First-principles data

[PBEsol ΔSCF on r²SCAN+rVV10 geometries] amorphous HfO2 surface at a coverage of 6.7 F atoms per nm², Cl atom (in Cl5Si2; bonded to Si; one of 4 alike) of reacted Si2Cl6 (split into Cl5FSi2 (with F from the slab, on Hf) and Cl (on Hf)), coverage 0.84 per nm² (remark: its lab check passed, but had no case like this; one small patch, and a learned potential made the glass; the surface is metastable, as it has a lower form; other products may be lower): Cl 2p3/2 BE (vs. E_vac of the adsorbate-free surface, one-point calibration to experiment) = 206.08 eV